DFT results

With r²SCAN, we obtain for Cd4AuRhLa2 (space group Amm2, No. 38) a ρλ product along the least favorable axis of 45.3 ×10⁻¹⁶ Ω m². Calculations on Sn3Mg2Y (space group Cmmm, No. 65) with r²SCAN yield a ρλ product along the least favorable axis of 16.3 ×10⁻¹⁶ Ω m². Calculations on SnIn5Sr6 (space group Cmmm, No. 65) with r²SCAN yield a ρλ product along the least favorable axis of 21.8 ×10⁻¹⁶ Ω m². With r²SCAN, we obtain for In2CuPd8 (space group C2/m, No. 12) a ρλ product along the least favorable axis of 17.8 ×10⁻¹⁶ Ω m².